GGA-PBEsol predicts that AuNaF4 (space group #140) has a static ε_r of 5.0.

GGA-PBEsol predicts that NiKRbF6 (space group #216) has a static ε_r of 5.6.

GGA-PBEsol gives CdZn2MgO4 (space group #6) (remark: doubtful) a static ε_r of 9.8.

GGA-PBE gives cubic perovskite CdCsF3 (space group #221) a static ε_r of 9.6.

GGA-PBE gives M-YTaO4 (space group C2/c) a static ε_r of 20.7.

GGA-PBE predicts that In2Sc2YN5 (space group #107) (remark: doubtful) has a static ε_r of 94.7.

GGA-PBEsol predicts that cubic spinel Ge3N4 has a static ε_r of 15.6. In the lab, Ge3N4 (phase not stated) shows a static permittivity of 6.5 (film).

GGA-PBE predicts that rock-salt LiBr (space group Fm-3m) has a static ε_r of 17.3. Experiment gives it a static permittivity of 13.25.